DFT results

Formula & Symmetry & Theory & Volume [Å³ per atom] \\
\hline
triclinic strontium copper bismuth fluoride SrCu₂BiF₈ & #2 & SevenNet-l3i5 (machine-learned potential) & 14.9 \\